{"compound": "lutetium oxide", "space_group": "Pbcn, No. 60", "method": "DD-r2SCANH", "theoretical smallest direct gap [eV]": 6.937, "expt.": "Lu2O3 (cubic, Ia-3): band gap = 5.8 eV"}
{"compound": "Ga5AlSb6", "space_group": "R3, No. 146", "method": "r2SCAN-L", "hole effective mass mh* harmonically averaged over directions [m0]": 0.084}